TaV₂WO₈ (space group Cmm2) was studied in PBEsol (remark: not the ground state), where its V/N equals 10.6 Å³/atom.